DFT results

PET-OMAD-S (machine-learned potential) predicts that cubic Li3AsO4 in P-43n, #218 (-3% biaxial strain in the (001) plane) has a cell volume per atom of 10 Å³/atom.
DFT (PBEsol) predicts that orthorhombic TlPbI2Br in Pmmm, #47 (at 0.5 GPa) has a cell volume per atom of 40 Å³/atom.